Calculated properties

tetragonal Ca2Pt3GeSi4 (P-4m2) was studied in r2SCAN, where its product of resistivity and electron mean free path along the least favourable axis equals 45.6 ×10⁻¹⁶ Ω m².
RhIr2Ga3 (P4/mmm) was studied in r2SCAN, where its product of resistivity and electron mean free path along the least favourable axis equals 20.9 ×10⁻¹⁶ Ω m².
orthorhombic Ca2RhPdP2 (Pmc21) was studied in r2SCAN, where its product of resistivity and electron mean free path along the least favourable axis equals 32.7 ×10⁻¹⁶ Ω m².
Within r2SCAN, tetragonal YMg2Zn2 (I4/mmm) is found to have a product of resistivity and electron mean free path along the least favourable axis of 12.2 ×10⁻¹⁶ Ω m².
orthorhombic Sc4AuGa3 (Pmm2) was studied in r2SCAN, where its product of resistivity and electron mean free path along the least favourable axis equals 46.9 ×10⁻¹⁶ Ω m² and its transport spin polarization P_t equals 6 %.
Within r2SCAN, tetragonal LuPb2 (I4/mmm) is found to have a product of resistivity and electron mean free path along the least favourable axis of 9.92 ×10⁻¹⁶ Ω m².
orthorhombic TaFeB2 (Pnma) was studied in r2SCAN, where its product of resistivity and electron mean free path along the least favourable axis equals 38.5 ×10⁻¹⁶ Ω m².
tetragonal Y2Ag3ZnAl4 (P-4m2) was studied in r2SCAN, where its product of resistivity and electron mean free path along the least favourable axis equals 16.2 ×10⁻¹⁶ Ω m².